First-principles data

α-cristobalite SiO2(101) with a single-silanol density of 4.9 nm⁻², gain peak (mostly the symmetric C-H stretch of CH3 bonded to N) in the infrared difference spectrum (after less before, reacting groups only, field normal to the surface, 20 cm-1 line width) of the step O-Mo(NMe2)3* → O-MoH(NMe2)2* + MeN=CH2 (earlier: Mo(NMe2)4 binds at O-H and loses NMe2 as HNMe2), 1.6 nm² supercell; r2SCAN+rVV10 (remark: such values missed their lab check in r2SCAN+rVV10; the product may have lower forms); harmonic wavenumber 2982 cm-1